{"compound": "Tl₂ReBr₆", "space_group": "C2/m", "method": "SCAN", "remark": "not the ground state", "largest spin moment on one atom [μB]": 2.379}